## Sc2MnH6 (Fm-3m)
r2SCAN results
shear elastic modulus: 53 GPa
Young's modulus (Y): 137 GPa

## CsCd2I5 (P21/m)
r2SCAN+rVV10 results
min. optical phonon freq. (Γ point): -35 cm⁻¹
maximum zone-center phonon frequency with LO-TO splitting: 207 cm⁻¹

## AgAlTe2 (I-42d), temperature: 300, grain: 20, mass of: Ag, mass: 6.9
Boltzmann equation in r2SCAN, with Ag's mass set to 6.9 results
mean phonon thermal conductivity κph for 20 nm grains at 300 K from the Boltzmann transport equation with r2SCAN force constants and an altered mass for one atomic species: 1.39 W/(m·K)

## ZrAl2Ge (I4/mmm)
r2SCAN+rVV10 results
bulk modulus: 116 GPa

## MgHfO3 (R-3)
DD-RSH-CAM with spin-orbit coupling results
calculated E_gap: 8.27 eV

## BaPdGe2 (Cmcm)
r2SCAN results
volume: 23.6 Å³/atom

## Pd6Ag3Te (P2/m)
r2SCAN results
net magnetization: 0.00 μB per atom

## MnGeF6 (Fm-3m)
r2SCAN+U results
net magnetization: 0.00 μB per atom